Simulation summary

When tetragonal LaLuNa2O4 in I-4m2 is calculated with RPBE, the bulk modulus B is 87 GPa.

We ran PBEsol on an aluminum dopant on a cadmium site in tetragonal CdMg2Se4Sn in P4/mmm (1/4 substitution) and found that its unit-cell parameter a is 3.996 Å, its c is 11.21 Å, its ⟨d⟩ from the doped site to its 6 NNs is 2.650 Å and its volumetric strain based on volume per atom is -0.881 %.

We ran optB88-vdW on the (100) surface of HfGeO4 in Cmmm (9.8 Å film) (remark: doubtful: it includes the strain energy of another functional's geometry) and found that its E_surf is 1.2 J/m².

When hexagonal Ag2Au3Eu in P6/mmm is calculated with PBE, the net spin moment is 1.2 μ_B/atom.